First-principles data

compound	space group	system	functional	remark	result
Ca2CdWO6	R3	-	r2SCAN+D3(BJ)	-	average high-frequency dielectric constant 4.289; n_∞ (orientational average) 2.071; Δn (n_e − n_o) -0.033
In4YLa3S12	#6	-	DFT (r2SCAN)	-	average high-frequency dielectric constant 7.345; n_∞ (orientational average) 2.710
CdMgSrAs2O8	#146	-	AK13	-	average high-frequency dielectric constant 3.045; n_∞ (orientational average) 1.745; Δn (n_e − n_o) -0.024
GaTlF6	#148	-	r2SCAN+D3(BJ)-ATM	-	average high-frequency dielectric constant 2.554; n_∞ (orientational average) 1.598; Δn (n_e − n_o) 0.023
KCsSe	#12	cell parameters taken from CsTlSe	r2SCAN+D4	-	average high-frequency dielectric constant 3.510; n_∞ (orientational average) 1.873
InTlYCsI6	#146	-	DFT (r2SCAN)	-	average high-frequency dielectric constant 3.927; n_∞ (orientational average) 1.982
PSeCl	#156	-	DFT (LDA)	doubtful	average high-frequency dielectric constant 13.43; n_∞ (orientational average) 3.665
Ag6SrF8	#148	+1.5% [1-100] uniaxial strain	DFT (r2SCAN)	doubtful	average high-frequency dielectric constant 3.389; n_∞ (orientational average) 1.841
AgVO3	Cm	-	AK13	-	average high-frequency dielectric constant 3.826; n_∞ (orientational average) 1.956
GaZn2LiS4	#121	at 5 GPa	SOGGA	-	average high-frequency dielectric constant 5.631; n_∞ (orientational average) 2.373; Δn (n_e − n_o) 0.025
MgCdSeTe	I212121	-	DFT (PBEsol)	doubtful	average high-frequency dielectric constant 6.516; n_∞ (orientational average) 2.553
AlGa3BP5	#44	-	DFT (PBEsol)	doubtful	average high-frequency dielectric constant 10.66; lattice thermal conductivity at 300 K, averaged over x, y and z 27.40 W/(m K); orientation-averaged phonon thermal conductivity at 300 K for isotopically pure material 28.49 W/(m K); n_∞ (orientational average) 3.265
CsPbSe3	P-1	-	DFT (r2SCAN)	doubtful	average high-frequency dielectric constant 7.479; n_∞ (orientational average) 2.735
Mg6SSe5	#12	-	DFT (PBEsol)	-	average high-frequency dielectric constant 6.489; n_∞ (orientational average) 2.547
AuScBa2O6	#225	-	DFT (LDA)	doubtful	average high-frequency dielectric constant 6.625; n_∞ (orientational average) 2.574
Cd2PbS3	P63mc	-	DFT (PBEsol)	-	average high-frequency dielectric constant 6.709; n_∞ (orientational average) 2.590